Task: estimate the PBEsol result for Ti3SiO8 (space group C2/m) (ε_biax = +2% in the (001) plane, all other strains zero).
Answer: mean distance to the nearest neighbour 1.875 Å, shortest distance from O to its first shell of neighbours 1.810 Å and longest distance from O to its first shell of neighbours 2.008 Å

Q: What does PBEsol give for CoNi2Cu (space group P3m1)?
A: The formation energy is 0.1 eV per atom.

Task: estimate the PBE result for SrBaTi2O6 (space group Amm2).
Answer: lattice constant a 7.913 Å, lattice constant b 5.677 Å, lattice constant c 5.709 Å, density 5.396 g/cm³ and mean distance to the nearest neighbour 2.063 Å

Q: What does MACE-MPA-0 (machine-learned potential) give for cubic MoC (space group Fm-3m)?
A: The formation energy is 0.2 eV per atom.
When MoC (phase not stated) is measured, the formation enthalpy is -28.5 kJ/mol (298.15 K).

Q: What does r2SCAN give for Zr3Ti4N7 (space group C2/m)?
A: The formation energy is -1.9 eV per atom.

Q: What does r2SCAN give for YAlN2 (space group P4/mmm)?
A: The lowest optical phonon at the zone centre (negative if imaginary) is -325.1 cm⁻¹.

Task: estimate the GFN1-xTB (tight binding) result for InAs (under biaxial strain of -0.8% in the (001) plane).
Answer: energy relative to the unstrained cell 0.481 meV/atom and mean in-plane stress, positive in tension -0.335 GPa

Task: estimate the r2SCAN result for RhIrO4 (space group Cmmm) (at 12 GPa).
Answer: density of states within about 0.2 eV of the Fermi level 0.474 states/eV per atom